Computed values

formula  space group  method  ΔEf [eV/atom]  expt.
NbB₂ (niobium diboride)  P6/mmm, #191  RPBE on rescaled r2SCAN geometries  -0.72  formation enthalpy = -251.2 kJ/mol (298 K)